compound; case; theory; remark; minimum In–C bond length [Å]; length of the longest indium–carbon bond [Å]; shortest In–O_surf bond distance [Å]; length of the longest bond from indium to surface oxygen [Å]; Δz above the uppermost heavy atom of the adsorbate-free surface [Å]
OH/H-terminated AlN(101̄0) (one OH on each top-layer Al, one H on each top-layer N); "In atom (in C2H6In; bonded to 2 C, and to 2 O of the surface) of the adsorbed product of the step O-H* + InMe3 → O-InMe2* + CH4, adsorbate coverage of 1.08 per nm²"; r²SCAN+rVV10; "the surface is metastable, as it has a lower form; the product may have lower forms"; 2.15; 2.16; 2.07; 2.32; 1.5